Simulation summary

Calculations on trigonal Mo₃ReS₄Se₄ (#156) (-1.5% biaxial strain in the (0001) plane) with PBE+D3(BJ) yield a lattice constant a of 3.181 Å, a lattice constant c of 24.70 Å, a density of 7.046 g/cm³, a mean distance to the nearest neighbour of 2.444 Å, a shortest distance from Se to its first shell of neighbours of 2.509 Å and a longest distance from Se to its first shell of neighbours of 2.517 Å.
Calculations on HgZnSSe (R3m) (+2% biaxial strain in the (0001) plane) with PBEsol yield a lattice constant a of 4.128 Å, a lattice constant c of 79.18 Å, a density of 6.429 g/cm³, a mean distance to the nearest neighbour of 2.446 Å, a shortest distance from Zn to its first shell of neighbours of 2.312 Å and a longest distance from Zn to its first shell of neighbours of 2.492 Å.